First-principles data

According to r²SCAN ΔSCF on r²SCAN+rVV10 geometries, a surface W atom (bonded to 10 W, and to Si of the adsorbate; level with the adsorbate-free surface's top heavy atom; W-W 2.65 to 3.28 Å, W-adsorbate Si 2.42 Å) beside reacted SiI4 (split into Si (on W) and 4 × I (on W)) on bare W(110) slab (areal coverage of 0.88 per square nanometer) (remark: its lab check passed, but had no case like this; other products may be lower) has a W 4f7/2 binding energy (referenced to the Fermi level, calibrated to one measured line) of 31.00 eV, an E_B(W 4f7/2) − E_B(substrate W 4f7/2) of -0.39 eV, an initial-state W 4f7/2 chemical shift referenced to the substrate signal of -0.32 eV and a core-hole screening contribution to the W 4f7/2 BE shift relative to the substrate signal of -0.07 eV.
According to ωB97X-D3(BJ), an intermediate minimum on the potential energy surface for the gas-phase oxidative addition CuI + CH₄ → CuH(CH₃)I (total spin 0, having both the existing and the new bonds) has a d(C–H) for the bond broken by the reaction of 1.12 Å, a Mayer bond index of the C-H bond that the reaction cleaves of 0.84, a d(Cu–C) for the bond formed by the reaction of 2.23 Å, a Mayer bond order of the new Cu–C bond made by the reaction of 0.32, a d(Cu–H) for the bond formed by the reaction of 1.90 Å and a Mayer bond order of the new Cu–H bond made by the reaction of 0.15.
According to r²SCAN+rVV10, a freestanding ZrO₂ membrane with (101) faces and 6 cation layers, derived from the tetragonal P42/nmc polymorph (indexed with a = 3.6 Å, b = 3.6 Å, c = 5.2 Å, no adsorbates, In-doped in the second cation layer, 2 In on Zr sites and 1 O vacancy per 45 Å² cell) (remark: not checked against measurements; the k-mesh can miss a band edge) has an ionisation energy I for the face near the dopant sites of 6.24 eV, an ionisation energy of the far face of 7.15 eV, a dopant-side electron affinity of 2.25 eV, an electron affinity χ on the far side of the film of 3.16 eV and a calculated band gap (counting any surface states) of 3.99 eV.
According to r2SCAN, migration of the ruthenium interstitial in zircon-type ZrSiO₄ (path: the lowest for long-range travel, charge +1) (remark: a change of spin could lower the barrier; a rival form or path lies close; the supercell may bias an open shell's anisotropy; not checked against measurements) has an activation energy for migration under hydrostatic strain, volume change -1.5% of 1.380 eV, an activation energy for migration under hydrostatic strain, volume change +1.5% of 1.279 eV, a hopping barrier for (001) biaxial strain of -2% of 1.520 eV, a hopping barrier for (001) biaxial strain of +2% of 1.104 eV, a lowest migration barrier over all orientations with uniaxial stress along [100] giving -1% strain of 1.412 eV and a lowest migration barrier over all orientations with uniaxial stress along [100] giving +1% strain of 1.311 eV.
At the r2SCAN level, an O atom (bonded to 4 In; 2.83 Å from the defect) at an O vacancy holding one H (charge -1; as H on metal; the missing O was bonded to 3 In and 1 Ga; nearest metals In at 1.8 Å, Ga at 1.9 Å, In at 2.4 Å, In at 2.8 Å and In at 3.4 Å) in a-InGaZnO (In:Ga:Zn = 10:1:1) (remark: such values missed their lab check; a learned potential made the glass; it may ionize in a larger cell; metals trap two of the electrons, and in HSE06 such forms are almost never as stable as charge +1) shows a C_Q(¹⁷O) of 2.51 MHz and a η_Q of 0.46.
At the ωB97X-D3(BJ) level, the product complex of the gas-phase silylation Co(EtCp)2 + SiH4 → Co(EtCp)(SiH3) + EtCpH (doublet; EtCpH: 1-ethylcyclopentadiene) shows a ΔS(298 K, 1 bar) relative to separated reactants of -145.4 J/(mol K), a bond length d_C–Si of the additional bond between the two reacting species of 2.73 Å, a Mayer bond order of the additional C–Si bond between the two reactants of 0.23, a Hirshfeld charge of the first reactant fragment of 0.10 e and a net spin population (α − β) on the first reactant moiety of 1.05.
At the r²SCAN+rVV10 level, the etch step (*O)SnF3 + H2O(g) → *OH + SnF3(OH)(g) (H2O breaking the last Sn-O back bond; once the site has reacted with 2 HF; Sn in place of the reacting Si atom; the site also has a dative bond to *OH) on α-cristobalite SiO₂ cut along the (101) plane and hydroxylated to 4.9 Q³ Si–OH groups per nm² (supercell cross-section 1.63 nm²) (remark: not checked against measurements) shows an initial-state adsorption energy E_ad (negative for binding) of -1.05 eV and a reaction energy from separated reactants to separated products at the most favorable site found of 1.24 eV.
According to RPBE//r²SCAN+rVV10, the reaction HCl(g) → Cl(surface) + 1/2 H2(g) on Cl adsorbed on clean diamond C(100)-2×1 with unbuckled dimers, 15.8 atoms/nm² (1.01 nm^2 surface supercell) (remark: r2SCAN+rVV10 missed its lab check on metals; a rebuilt layer, which a real surface needn't reach; r2SCAN+rVV10's magnetism here may be an artefact) has a mean differential reaction energy over the range from zero to this coverage of 0.28 eV.
According to r2SCAN, vanadium diffusing by the vacancy mechanism in tantalum mononitride (space group P6̄2m) (on the Ta sublattice, in a pair with one Ta vacancy) (remark: not checked against measurements; activation energies built on it missed their lab check) has a migration barrier within the (001) plane of 3.93 eV, an E_m (3D), upper bound of 4.78 eV and an energy of the highest solute–vacancy exchange transition state above the lowest-energy solute–vacancy pair of 2.53 eV.
According to LAK on r²SCAN geometries, a Ga atom (bonded to 4 O; 3.94 Å from the defect) at an O vacancy (charge +2; the missing O was bonded to 3 Ga; nearest metals Ga at 1.9 Å, Ga at 2.2 Å, Ga at 2.3 Å, Ga at 3.0 Å and Ga at 3.5 Å) in amorphous GaZnO_x (Ga/Zn = 5/1) (remark: such values missed their lab check; a learned potential made the glass; the sign means little, as η is near 1) has a ⁷¹Ga NMR quadrupolar coupling parameter C_Q of 16.6 MHz.
According to HSE06, an N dangling bond (backed by three Ga) with added OH near the interface of Si3N4 on the polar faces of GaN (N-face GaN(0001̄)/Si₃N₄, interface no. 2, 1.0 Å on the GaN side) (remark: one site in one model; the site was built around H, so may be tight; a lower structure may be missing; its depth differs with its charge; not checked against measurements) has an E_b (positive = bound) vs. free OH radical, E_F = E_VBM of GaN of 2.42 eV.
According to HISS, the tellurium–carbon complex (Te_Si–Cᵢ) in diamond cubic silicon (space group Fd3̄m) (total spin moment of 1 μB in the +1 charge state and 0 μB in the 0 charge state) (remark: from an extrapolated curve; such barriers missed their lab check, and real ones can be far lower) has an E_b,p (classical, CC diagram, q = 0 before capture) of 1.56 eV.
According to transition-state theory on PBEsol with r²SCAN+rVV10's prefactor, atomic Si on a single SnS₂ sheet (1T polytype, isolated adatom) (remark: the same calculation in r2SCAN+rVV10 missed its lab check on barriers) has a hopping rate per path in the easiest direction at 25 °C of 420000 s⁻¹, a hopping rate per path in the easiest direction at 100 °C of 1.1e+07 s⁻¹, a hopping rate per path in the easiest direction at 250 °C of 4.9e+08 s⁻¹ and a hopping rate per path in the easiest direction at 400 °C of 4e+09 s⁻¹.
According to LDA, Sr-site-substituted SrTiO₃ in the perovskite structure (4 Ba per 8 f.u.) (one quasi-random cell, (110) film at -2% biaxial strain, space group Ama2, pseudocubic axes a ≤ b, single domain at 0 K and fixed strain) (remark: the same calculation in r2SCAN+rVV10 missed its lab check; for one orientation of the dopants; the cell is polar, so this may be a frozen ferroelectric's response; omits the quantum motion that keeps real SrTiO3 non-polar) has an average total (electronic + ionic) dielectric constant of 124, an out-of-plane static dielectric constant of 136, a static dielectric tensor component ε_aa of 133, an ε_b(0) of 133 and a c-axis static dielectric constant of 107.
According to RPBE on r²SCAN geometries, copper diffusing by the vacancy mechanism in Ni₂Al₃ (space group P3̄m1) (on the Al sublattice, in a pair with one Al vacancy) (remark: not checked against measurements; activation energies built on it missed their lab check) has a migration barrier within the (001) plane of 1.02 eV, an E_m (3D), upper bound of 1.22 eV and an energy of the highest solute–vacancy exchange transition state above the lowest-energy solute–vacancy pair of 1.02 eV.
At the HSE06 ΔSCF on r²SCAN+rVV10 geometries level, an O atom (bonded to N and Si of the surface; accepting an H bond from O) of adsorbed atomic O on OH/NH-terminated β-Si₃N₄(0001) with 6.0 OH nm⁻² and 6.0 NH nm⁻² (areal coverage of 0.67 per square nanometer) (remark: its lab check passed, but had no case like this; the surface is metastable, as it has a lower form; a bond of the surface opens; less sure, as electrons probably drifted into a level that the hole pulls down) shows a BE(O 1s) relative to E_vac of the surface prior to adsorption (single-line experimental calibration) of 538.61 eV.
According to r²SCAN+rVV10, a C atom (bonded to 2 H and C, and to Hf of the surface) of intact adsorbed C2H4 on monoclinic HfO₂(001) after fluorination, with 7.6 F atoms/nm² in bridge sites (areal coverage of 0.95 per square nanometer) (remark: one of several forms of this termination; the surface is metastable, as it has a lower form) has a C-H bond length (min) of 1.08 Å, a C-H bond length (max) of 1.09 Å, a length of the C–C bond of 1.33 Å, a C(adsorbate)-Hf(surface) bond distance of 2.90 Å and a height above the topmost non-hydrogen atom of the adsorbate-free surface of 1.4 Å.
According to harmonic transition-state theory on rev-vdW-DF2, NH₃* → NH₂* + H* on Rh(111) already carrying 11.9 × 10¹⁴ F adatoms/cm² (cell cross-section 1.01 nm^2) (remark: this method missed its lab check on clean surfaces' barriers) has a base-10 logarithm of the forward reaction rate constant in s⁻¹ at 200 °C of -13.4, a base-10 logarithm of the forward reaction rate constant in s⁻¹ at 300 °C of -8.8 and a base-10 logarithm of the forward reaction rate constant in s⁻¹ at 400 °C of -5.6.
At the r2SCAN level, HfO₂ in the tetragonal P42/nmc phase with 6.25% magnesium and 12.5% niobium substitution on the cation sublattice (0 GPa, Hf₂₆Nb₄Mg₂O₆₄ quasirandom supercell, single configuration) (remark: not checked against measurements; the tetragonal cell is distorted, and is tetragonal only on average; the cell is held, and may deform if free) shows an orientationally averaged ε_∞ of 4.84.
At the DD-PBE0 on HSE06 geometries level, a mercury-on-aluminum substitution (Hg_Al) in 2H-aluminum nitride (charge +1, spin 1, about Cs symmetry, nucleus: Al with 4 N at 1.88 to 1.90 Å, 1.9 Å from the atom with the most spin, mean of 2 alike) shows a ²⁷Al quadrupolar coupling constant of 4.81 MHz and an integrated spin magnetization in the atom's Voronoi volume of -0.002 electrons.
According to HSE06, an In dangling bond (back-bonded to two P and one O) near the Al₂O₃/In-terminated InP(001) interface (0.5 Å into the InP from interface 1, the upper cation-terminated (001) face of InP against Al2O3, total charge 0, reaction: In-H → bare In + H on a nearby anion) (remark: one path at one site in one model; not checked against measurements) has an energy barrier from the initial state to the transition state of 0.98 eV, a reverse energy barrier of 0.52 eV and an energy of the final state relative to the initial state of 0.47 eV.
According to LAK on r²SCAN geometries, an O atom (bonded to 1 In, 1 Ga and 1 Zn; 2.96 Å from the defect) at an O vacancy (charge +2; the missing O was bonded to 1 Ga and 2 Zn; nearest metals Zn at 2.4 Å, Zn at 2.5 Å, Ga at 3.0 Å, Zn at 3.1 Å and Ga at 3.3 Å) in a-InGaZnO (In:Ga:Zn = 1:1:2) (remark: such values missed their lab check; a learned potential made the glass) has a C_Q(¹⁷O) of -3.67 MHz.
At the DD-PBE0 on HSE06 geometries level, the boron–vacancy complex (B_N–Vac_N) in h-boron nitride (space group P6₃/mmc) (at the measured lattice, charge 0, spin 1/2, about Cs symmetry, nucleus: B with 2 N at 1.43 to 1.46 Å, 3.56 Å from the atom with the most spin) shows an isotropic ¹¹B hyperfine coupling constant of -7.35 MHz, a ¹¹B anisotropic hyperfine constant b (A∥ = a + 2b) of 1.11 MHz, a ¹¹B nuclear quadrupole coupling eQV_zz/h of 3.62 MHz and an integrated spin magnetization in the atom's Voronoi volume of 0.018 electrons.
At the rev-vdW-DF2 level, H loss from Ta(CH₃)₃Cl₂* to give Ta(CH₂)(CH₃)₂Cl₂* and H* on the Si-terminated (101̄2) facet of TaSi₂ already carrying 6.5 I adatoms per nm² (cell cross-section 1.53 nm^2) (remark: this method missed its lab check on clean surfaces' barriers; the surface itself rearranges; the layer rearranges into a higher form than its reference, and a lower one may exist; the search may have missed a lower arrangement of the layer) shows an E_a,app (from the gas-phase reactant) of 1.80 eV.
At the PBEsol level, migration of the nitrogen interstitial in zircon-type hafnium orthosilicate (path: the lowest for long-range travel, charge +3) (remark: not checked against measurements) shows a diffusion barrier of 2.30 eV, a pressure derivative of the migration barrier, dE_m/dP of 1.7 Å^3, a strain derivative of the migration barrier for biaxial strain in the (001) plane (tensile positive) of 21 meV/%, a lowest (signed) strain coefficient of the migration energy among orientations, under uniaxial tension along [100] of -25 meV/% and a (∂E_m/∂ε)_max over orientations, uniaxial stress along [100], tension positive of 45 meV/%.
According to PBEsol on HSE06 geometries, Al on La's site next to a vacancy of O in hexagonal La2O3 (space group P-3m1) (charge -1, spin 1/2, on the O site with 4 La at a mean 2.39 Å, about Cs symmetry, nucleus: La with 7 O at 2.36 to 2.77 Å, 4.01 Å from the atom with the most spin, mean of 2 alike) (remark: hardly checked against measurements for such a metal; the orbital term is left out, and may be large; the isotropic part lacks core polarization) has an A_iso(¹³⁹La) of 8.29 MHz and an anisotropic HF constant b of ¹³⁹La (defined by A∥ = a + 2b) of 0.26 MHz.
According to DD-RSH-CAM, interstitial Cu in bixbyite In2O3 (space group Ia-3) (remark: a lower state may be missing; less sure for a partly filled d or f shell; the host's gap may be too wide; this method missed its lab check) has an E(+2/+3) - E_VBM of 0.68 eV.
At the r²SCAN on HSE06 geometries level, an indium-on-zirconium substitution (In_Zr) in monoclinic zirconium oxide (charge 0, spin 1/2, about C1 symmetry, nucleus: O with 2 Zr at 2.02 to 2.15 Å and 1 In at 2.12 Å, 3.04 Å from the atom with the most spin) (remark: a lower, rearranged state exists) shows an electric quadrupole interaction constant eQV_zz/h of O-17 of -2.49 MHz and an integrated spin magnetization in the atom's Voronoi volume of 0.023 electrons.
At the r²SCAN+rVV10 with HSE06 band edges level, a ruthenium-on-antimony substitution (Ru_Sb) in BiSbTe₃ (space group P2/m) (alloy with an ordered atomic arrangement) (remark: an unsure finite-size correction; spin-orbit coupling matters here, and is left out; less sure for a partly filled d or f shell; this method missed its lab check) shows an E(-1/0) - E_VBM of 0.15 eV and an E_CBM - E(-1/0) of 0.45 eV.
According to HSE06, a rhenium-on-aluminum substitution (Re_Al) in corundum (aluminium oxide) (most favourable atomic arrangement for each defect charge) (remark: the supercell may bias an open shell's anisotropy; not checked against measurements) has a minimum principal component of the elastic dipole tensor, charge state -1, Fermi level at the valence band maximum (positive for expansion) of 10.5 eV, a second-largest principal value of the elastic dipole tensor P_ij at q = -1 with the Fermi level at the valence band edge (positive sign for expansion) of 19.1 eV and a highest principal component of the elastic dipole tensor, P_max (charge state -1, Fermi level at the valence band maximum, positive for expansion of the host) of 19.9 eV.
According to r2SCAN, amorphous Mo₂C with one Mo atom replaced by In (site-averaged) (remark: not checked against measurements; a learned potential made the glass; only 2 sites gave a value; sites were chosen for an easy hop of the host's atom) has an E_m (hop into adjacent Mo vacancy) of 0.40 eV and a vacancy-mechanism activation energy referenced to Mo self-diffusion, ΔE_m − E_b with E_b positive for attraction of -1.26 eV.
At the HISS level, Sn on Ga's site with added H near the interface of amorphous Al2O3 on β-Ga2O3(-201) (2.3 Å into β-Ga₂O₃ from interface 1) (remark: one site in one model; its depth differs with its charge; not checked against measurements) shows a passivation reaction energy (negative if exothermic) exchanging atoms with H2 molecules (Fermi level at mid-gap of β-Ga2O3) of -0.73 eV.